one-shot HSE06 on r2SCAN+rVV10 orbitals and geometries predicts that an antipolar o-HfO2 (201) film (Pbca, freestanding, 7 cation layers thick) (indexed on a 10.0 × 5.2 × 5.0 Å cell, bare) (remark: not checked against measurements; the k-mesh can miss a band edge) has an ionisation potential averaged over the two faces of 6.84 eV, a χ (mean of both faces) of 1.52 eV and a calculated electronic band gap (counting any surface states) of 5.31 eV. rev-vdW-DF2//r2SCAN+rVV10 predicts that the reaction N-H* + Hf(NMe2)4 → N-Hf(NMe2)3* + HNMe2 (Hf(NMe2)4 = tetrakis(dimethylamido)hafnium) on AlN(0001), with NH2 on three in four of the top Al atoms and NH3 on the rest (1.00 nm² cell) (remark: not checked against measurements; includes a surface proton's move; the gaseous product is hardly bound there; the polar slab has an unscreened field) has a ΔE_rxn (separated reactants → adsorbed products) of 0.12 eV. PBEsol on rescaled r2SCAN geometries predicts that the Mo_Cu–Cl_Cu defect pair in Cu (copper) (Fm-3m) (108-site supercell) (remark: not checked against measurements; only an order of magnitude, with no vibrational entropy) has a log₁₀ K_pair at 100 °C (dilute-limit equilibrium ratio of pair concentration to the product of isolated-solute concentrations, all per host atom) of 3.1 and a log₁₀ K_pair at 400 °C (dilute-limit equilibrium ratio of pair concentration to the product of isolated-solute concentrations, all per host atom) of 2.4. DFT-r2SCAN predicts that an O atom (bonded to 1 In, 1 Ga and 1 Zn at 1.89 to 2.12 Å) (the lower in coupling of 2 such) in amorphous In-Ga-Zn oxide (In:Ga:Zn = 2:2:1) (defect-free, quenched sample 6) (remark: such values missed their lab check; a learned potential made the glass) has a nuclear quadrupole coupling constant C_Q of ¹⁷O of 5.56 MHz and a η (EFG) of 0.20. HISS predicts that interstitial O atom in the vicinity of the SiO2/Si3N4 interface (2.9 Å into the amorphous Si3N4 from interface 1, bonded to 2 Si at charge +1, bonded to 2 Si at charge -2) (remark: one site in one model; includes a wider rearrangement of the stack; not converged with the cell's size; the same calculation in HSE06 missed its lab check) has an effective Hubbard correlation energy U of the defect at charge 0 of 2.90 eV and an effective Hubbard correlation energy U of the defect at charge -1 of -0.41 eV. rev-vdW-DF2//r2SCAN+rVV10 predicts that the reaction In* + 3 F* + 2 HI(g) → In vacancy + InFI2(g) + 2 HF(g) at a top In atom (originally bonded to 3 O and 3 F) on fluorinated bixbyite In2O3(111), with 3.4 F per nm² (1.78 nm² cell) (remark: r2SCAN+rVV10 missed its lab check on which materials etch) has an overall reaction energy per atom removed of 3.61 eV. HSE06 on r2SCAN geometries predicts that an O atom (bonded to 2 In, 1 Ga and 1 Zn; 3.54 Å from the defect) at an O vacancy (charge +2; the missing O was bonded to 2 In and 1 Ga; nearest metals Ga at 2.4 Å, In at 2.5 Å, In at 2.5 Å, Ga at 3.0 Å and Zn at 3.1 Å) in amorphous InGaZnO4 (remark: such values missed their lab check; a learned potential made the glass) has a nuclear quadrupole coupling constant C_Q of ¹⁷O of 3.77 MHz. optB88-vdW//rev-vdW-DF2 predicts that the SiI* + H* → HI* + Si* step on the Si-terminated (112) facet of tetragonal WSi2 (remark: the same calculation in rev-vdW-DF2 missed its lab check; only an estimate, as no saddle converged) has a ΔE‡ from the separately adsorbed reactants of 1.45 eV. LAK predicts that LiB (P63/mmc) (r2SCAN structure) (remark: the lattice has imaginary phonons at 295 K in one or more functionals) has a mean Fermi velocity vF of 8.70 ×10⁵ m/s. ωB97M-V//r2SCAN+rVV10 predicts that Cl2 adsorbed on a free monolayer of MoS2, with one top S in 16 missing (coverage 0.72 per nm², reacted: split into Cl (unbound) and Cl (on Mo), 1 Cl-Cl bond opened) (remark: not checked against measurements; other products may be lower) has a reactive chemisorption energy, gas-phase reference (negative = exothermic) of -2.32 eV. DFT-PBEsol predicts that RP-phase Ca3Sn2O7 (stress-free, space group Cmc21) (remark: not checked against measurements) has a softest optical mode frequency at Γ (24 atoms per cell, LO-TO splitting not included) of 91 cm-1 and a maximum zone-center optical frequency ω_max for the 24-atom cell excluding LO-TO splitting of 678 cm-1. r2SCAN+rVV10 predicts that trimethyl(pyrrolidino)silane adsorbed on Si(100)-(2×1), with one H on each dimer atom (coverage 0.85 per nm², intact) has a net QTAIM charge of the adsorbate of 0.00 e and an adsorption-induced vacuum level shift of -0.22 eV. B3LYP-D4/C-PCM with 12 explicit outer waters gives Ti(OH)3(H2O)3⁺ (aq) (octahedral, singlet) an average Ti–O(hydroxide) bond length of 1.831 Å, a mean Ti–O(H2O) bond length of 2.197 Å, an average hydrogen-bond number ⟨NHB⟩ (donor: solute, acceptor: outer waters) of 8.7 and an avg. no. of H-bonds accepted from outer H₂O of 3.7. ωB97M-V//ωB97X-D3(BJ) gives the gas-phase dissociation CaBr → Ca + Br (remark: not checked against measurements) a bond dissociation energy D_0 of 3.36 eV. RPBE ΔSCF on r2SCAN+rVV10 geometries predicts that a C atom (bonded to 3 H and O) of intact adsorbed MeOH on bare Co(0001) (coverage 1.19 per nm²) (remark: not checked against measurements) has a core-level C 1s binding-energy shift (relative to C bonded to 3 H and O in gaseous MeOH, after adding the adsorbate-free surface's work function) of -1.33 eV. HSE06 on r2SCAN+rVV10 geometries predicts that a theta-Al2O3 (100) slab model (space group C2/m, 4 cation layers, no substrate) (indexed on a 11.8 × 2.9 × 5.6 Å cell, bare) (remark: not checked against measurements) has a γ_surf (mean of both faces) of 0.67 J/m^2, an energy relative to the bulk α (corundum, R-3c) phase of 215.5 meV per cation, an energy of the crystal that it was cut from relative to the bulk α (corundum, R-3c) phase of 44.9 meV per cation and a magnitude of the vacuum-level step across the film of 0.00 eV. B2GP-PLYP-D3(BJ)//ωB97X-D3(BJ) predicts that the gas-phase dissociative ionization e⁻ + InMe(NEtMe) → InMe⁺ + NEtMe + 2 e⁻ (remark: not checked against measurements) has a 0 K thermochemical threshold energy of 8.39 eV. DFT-r2SCAN predicts that monoclinic (P21/c) ZrO2 with Cr on 12.5% of the cation sites and compensating vacancies on 3.12% of the O sites (stress-free, one quasi-random Zr28Cr4O62 cell) (remark: not checked against measurements) has a ΔE relative to the polar Pca2_1 phase of -55.6 meV per formula unit. rev-vdW-DF2//r2SCAN+rVV10 gives initially unmodified, bare monoclinic ZrO2(-111) in which 1.5 O per square nanometre have each given way to 2 F (1.33 nm² cell) a ΔE_vac vs. the unmodified surface (referenced to the potential deep in the slab) of 0.14 eV. harmonic transition-state theory on optB88-vdW//rev-vdW-DF2 gives Co(CO)2* → Co(CO)* + CO* on Al/Co-terminated CoAl(110) (remark: the same calculation in rev-vdW-DF2 missed its lab check on barriers) a decadic logarithm of the forward rate coefficient in s⁻¹ at 200 °C of 7.2, a decadic logarithm of the forward rate coefficient in s⁻¹ at 300 °C of 8.2, a decadic logarithm of the forward rate coefficient in s⁻¹ at 400 °C of 8.9 and a log₁₀(k_−1/s⁻¹), reverse step, per site with θ = 1 for each reacting adsorbate, T = 300 °C of 7.9. DFT-PBEsol gives Y-substituted m-phase HfO2 (P21/c) with an Y cation fraction of 6.25% and a compensating O-vacancy fraction of 1.56% (stress-free, one quasi-random Hf30Y2O63 cell) (remark: not checked against measurements) a direction-averaged optical permittivity of 4.88. PBEsol ΔSCF on r2SCAN+rVV10 geometries predicts that a surface W atom (bonded to H and 10 W, and to Si of the adsorbate; 0.1 Å above the adsorbate-free surface's top heavy atom; one of 6 alike) beside reacted trisilylamine (split into H8NSi3 (on W) and H (on W)) on uncovered (110) face of tungsten (coverage 0.88 per nm²) (remark: its lab check passed, but had no case like this; other products may be lower) has an EB(W 4f7/2) (EF = 0, calibrated to one experimental line) of 31.10 eV and a W 4f7/2 CLS relative to the substrate component of -0.29 eV. DLPNO-CCSD(T)/CBS//B3LYP-D4 plus ωB97M-V/SMD solvation predicts that the wet-etch step in which HF and H3O⁺ in water jointly break the Si-O bond of the SiO2 cluster model Si(OH)3-OSiH3 (3 further explicit waters, etchant at 1 mol/L, its parts already together, associative path) (remark: this method missed its lab check) has a ΔG‡(25 °C, largest rise from reactants or any earlier minimum) of 70.0 kJ/mol and a log10 of the Eyring rate constant per bond (s⁻¹) at 25 °C and 1 M preassociated etchant of 0.5. rev-vdW-DF2 gives CH3NH* → CH2NH* + H* on Ir(111) (remark: not checked against measurements) a ΔE of reaction with adsorbates at infinite separation of -0.31 eV. PBEsol ΔSCF on r2SCAN geometries predicts that the V_O–N_O pair in cubic scandium oxide (Ia-3) (charge -1, atom: O with 4 Sc at 2.06 to 2.17 Å, 2.8 Å from the defect) (remark: such values missed their lab check) has a ΔEB(O 1s) relative to the perfect crystal of -0.36 eV. PBEsol with a finer k-mesh on r2SCAN+rVV10 geometries predicts that a shorted metal-insulator-metal capacitor with NiAl(110) electrodes and a wurtzite GaN(0001) dielectric (8 cation planes thick, CsCl-type NiAl strained to fit the film, abrupt single-domain model) (remark: the same calculation in HSE06 missed its lab check; a band edge is near the Fermi level in r2SCAN+rVV10, so carriers may spill into the film; in GaN, electron barriers came out too high and hole barriers too low) has a conduction-band offset from the electrode Fermi level (P away from the interface) of 0.16 eV, an EC − EF at the interface that the polarisation points towards of 0.88 eV, a p-type Schottky barrier with polarisation pointing away from the interface of 1.75 eV and a hole barrier Φh at the interface with positive bound polarization charge of 1.02 eV. ωB97X-D3(BJ) gives the transition state of the gas-phase ligand exchange Rh(CH2CHCH2)3 + Al(C2H5)3 → Rh(CH2CHCH2)2(C2H5) + Al(CH2CHCH2)(C2H5)2 (singlet path, step 1 of 2) an Al–C distance (bond formed in the reaction) of 2.10 Å and a Mayer bond order of the Al–C bond formed in the reaction of 0.84. DFT (LDA) predicts that polar orthorhombic (Pca21) HfO2 with C on 6.25% of the cation sites (stress-free, one quasi-random Hf30C2O64 cell, uniform polarization reversal with oxygen crossing the cation planes, through Pbcm) (remark: not checked against measurements) has an energy of the switched state relative to the initial state, with the dopant sites unchanged of 0.0 meV per formula unit and a ferroelectric polarization Ps along c, half of the total reversal 2P_s of 72.1 μC cm⁻². transition-state theory on rev-vdW-DF2//r2SCAN+rVV10 predicts that the reaction RuO4 → RuO3* + O* at a full inhibitor layer of CF3COOH (bound by CF3COOH → C2O2F3* + ½ H2; 6.3 per nm²), less one molecule per cell, on bare Ru(0001) (1.57 nm² cell, gas at 10 Pa) (remark: not checked against measurements; from a constrained structure, not a true saddle; the inhibitors move aside, over an unknown barrier; the rate leaves out the wait in a deeper state, so may be far too fast; the top may be a constrained point on the way into the layer; with estimated vibrations) has a lg(r_net / s⁻¹) per site, competing pathways excluded, T = 150 °C of -11.4, a lg(r_net / s⁻¹) per site, competing pathways excluded, T = 250 °C of -9.1 and a lg(r_net / s⁻¹) per site, competing pathways excluded, T = 350 °C of -7.5. DFT-r2SCAN gives wurtzite GaN alloyed with Y at 16.7% of the cation sites ((0001) film at -1% biaxial strain, one quasi-random Ga40Y8N48 cell) (remark: not checked against measurements) an ε11^S (static, ⊥ c) of 10.50 and an εzz (static, z ∥ c) at constant strain of 12.31. PBEsol on rescaled r2SCAN geometries gives TaN (tantalum nitride) (P-6m2) (remark: not checked against measurements) a ballistic conductance per cross-sectional area of the bulk crystal for [11-20] transport at room temperature of 0.0464 ×10¹⁵ S/m². B2GP-PLYP-D3(BJ)//ωB97X-D3(BJ) gives gaseous IrCp(CO)(PMe3) (name: carbonyl(cyclopentadienyl)(trimethylphosphine)iridium) (remark: not checked against measurements) a vertical IP of 6.66 eV and an adiabatic IE of 6.44 eV.